DFT results

When Tc4NbTi3 (space group #139) is calculated with r2SCAN, the bulk modulus is 224 GPa.